First-principles data

Compound	Space group	Method	Result
rhombohedral VCr₃AlSe₈	R3m	r²SCAN	magnitude of e²qQ/h at the Cr site 3.44 MHz; highest nuclear quadrupole resonance frequency of chromium 1.96 MHz; principal EFG component Vzz at the V site 2.55 ×10²¹ V/m²; electric field gradient asymmetry η at the vanadium nucleus 0.00; magnitude of e²qQ/h at the V site 3.21 MHz; highest nuclear quadrupole resonance frequency of vanadium 0.687 MHz
monoclinic Bi₂O₂F₆	P2₁/c	r²SCAN	magnitude of e²qQ/h at the O site 8.71 MHz; highest nuclear quadrupole resonance frequency of oxygen 2.61 MHz